{"compound": "TlCeGeS4", "space_group": "P-1", "method": "r2SCAN+rVV10", "Ce-site μ_spin magnitude (incl. SOC) [Bohr magnetons]": 0.98, "total spin moment M_spin with spin–orbit coupling (SOC) [μB per formula unit]": 0.99}